Computed values

Cs$_{3}$Mn$_{2}$Fe$_{4}$As$_{6}$ (Immm, no. 71) by PBE => net magnetic moment 0.00 μB/atom
ZnMnO(PO$_{4}$) (C2/c, no. 15) by r2SCAN+U => net magnetic moment 0.00 μB/atom
Y$_{3}$Co$_{4}$Si$_{11}$ (P4mm, no. 99) by r²SCAN => net magnetic moment 0.00 μB/atom
LuNiO3 (P21/c) by r2SCAN+U => net magnetic moment 0.20 μB/atom
YNiB$_{4}$ (I4/mmm, no. 139) by r²SCAN => net magnetic moment 0.00 μB/atom
KPdCrF$_{6}$ (R$\bar{3}$m, no. 166) by r2SCAN+U => net magnetic moment 0.56 μB/atom
K$_{2}$LiDyBr$_{6}$ (R3, no. 146) by r2SCAN+rVV10 (remark: 4f moments left out) => net magnetic moment 0.00 μB/atom
Na2ThF6 (P321, #150) by r2SCAN0 => net magnetic moment 0.00 μB/atom
silver(I) tricyanomethanide (Ima2, no. 46) by r²SCAN => net magnetic moment 0.00 μB/atom
Mn$_{3}$Se$_{2}$S$_{4}$ (P3m1, no. 156) by r2SCAN+rVV10 (remark: the magnetic order is undecided) => net magnetic moment 1.00 μB/atom
NiFeIO6 (P42nm) by r2SCAN+U => net magnetic moment 0.33 μB/atom
Rb$_{2}$CoO$_{3}$ (C2/m, no. 12) by r²SCAN => net magnetic moment 0.00 μB/atom
Mn$_{2}$PN$_{3}$ (Cc, no. 9) by r2SCAN+rVV10 => net magnetic moment 0.00 μB/atom
Na2CeF6 (P321, #150) by r²SCAN => net magnetic moment 0.00 μB/atom
MgCr$_{3}$O$_{4}$ (P$\bar{4}$3n, no. 218) by HSE06 => net magnetic moment 0.00 μB/atom
BaBeSe$_{2}$ (I$\bar{4}$2d, no. 122) by HSE06 => net magnetic moment 0.00 μB/atom
ThRuSe$_{3}$ (Pnma, no. 62) by r2SCAN+rVV10 => net magnetic moment 0.00 μB/atom
Mn$_{2}$BeAl (P4/mmm, no. 123) by r²SCAN => net magnetic moment 1.44 μB/atom
NaLiCoN (Pmmm) by r²SCAN => net magnetic moment 0.00 μB/atom
Rb2BeSiS4 (C2) by PBE => net magnetic moment 0.00 μB/atom
CsCr$_{2}$Cl$_{4}$F$_{3}$ (I4$_{1}$/amd, no. 141) by r2SCAN+U+rVV10 => net magnetic moment 0.00 μB/atom
SrBe$_{2}$F$_{6}$ (I4/mcm, no. 140) by HSE06 => net magnetic moment 0.00 μB/atom
KV$_{2}$O$_{4}$ (Pmmn, no. 59) by r2SCAN+U (remark: the magnetic order is undecided) => net magnetic moment 0.43 μB/atom
lithium aluminum disulfide (P$\bar{4}$m2, no. 115) by r2SCANh => net magnetic moment 0.00 μB/atom
gamma-copper monobromide by rev-vdW-DF2 => net magnetic moment 0.00 μB/atom
Sc$_{4}$CoC$_{2}$O (P6$_{3}$/mmc, no. 194) by PBEsol (remark: the magnetic order is undecided) => net magnetic moment 0.00 μB/atom
lithium metagermanate (Cmc2$_{1}$, no. 36) by PBE0 => net magnetic moment 0.00 μB/atom
SrCaBiS4 (P-1) by r2SCAN+rVV10 => net magnetic moment 0.00 μB/atom
BaAu(CN)$_{3}$ (P4/nmm, no. 129) by r²SCAN => net magnetic moment 0.00 μB/atom
Sc$_{2}$Co$_{8}$Ni$_{13}$B$_{6}$ (Fm$\bar{3}$m, no. 225) by PBEsol => net magnetic moment 0.27 μB/atom
antiperovskite Sc$_{3}$InC by r²SCAN => net magnetic moment 0.00 μB/atom
ordered Ga$_{0.8}$Al$_{0.2}$N (P6$_{3}$mc, no. 186) by r²SCAN => net magnetic moment 0.00 μB/atom